Computed values

We ran r2SCAN on Sc2Zn16Sn in R3m and found that its reflectivity for light of wavelength 450 nm is 68 %, its reflectivity for light of wavelength 550 nm is 61 %, its reflectivity for light of wavelength 633 nm is 60 % and its reflectivity for light of wavelength 650 nm is 60 %.
When ErAgSn in No. 186 is calculated with r2SCAN, the reflectivity for light of wavelength 450 nm is 48 %, the reflectivity for light of wavelength 550 nm is 56 %, the reflectivity for light of wavelength 633 nm is 58 % and the reflectivity for light of wavelength 650 nm is 57 %.
When Ni2RhSn4 in No. 166 is calculated with r2SCAN, the reflectivity for light of wavelength 450 nm is 55 %, the reflectivity for light of wavelength 550 nm is 52 %, the reflectivity for light of wavelength 633 nm is 52 % and the reflectivity for light of wavelength 650 nm is 51 %.
We ran r2SCAN on BaAu12Al6 in R-3m and found that its reflectivity for light of wavelength 450 nm is 70 %, its reflectivity for light of wavelength 550 nm is 76 %, its reflectivity for light of wavelength 633 nm is 78 % and its reflectivity for light of wavelength 650 nm is 78 %.
We ran r2SCAN on TiNb4Mo in No. 164 and found that its reflectivity for light of wavelength 450 nm is 56 %, its reflectivity for light of wavelength 550 nm is 56 %, its reflectivity for light of wavelength 633 nm is 57 % and its reflectivity for light of wavelength 650 nm is 58 %.
When W5Mo7 in No. 10 is calculated with r2SCAN, the reflectivity for light of wavelength 450 nm is 57 %, the reflectivity for light of wavelength 550 nm is 57 %, the reflectivity for light of wavelength 633 nm is 58 % and the reflectivity for light of wavelength 650 nm is 58 %.
We ran r2SCAN on δ-AuSn and found that its reflectivity for light of wavelength 450 nm is 73 %, its reflectivity for light of wavelength 550 nm is 80 %, its reflectivity for light of wavelength 633 nm is 81 % and its reflectivity for light of wavelength 650 nm is 81 %.
We ran r2SCAN on Zr3Co2Au3 in No. 189 and found that its reflectivity for light of wavelength 450 nm is 53 %, its reflectivity for light of wavelength 550 nm is 50 %, its reflectivity for light of wavelength 633 nm is 56 % and its reflectivity for light of wavelength 650 nm is 58 %.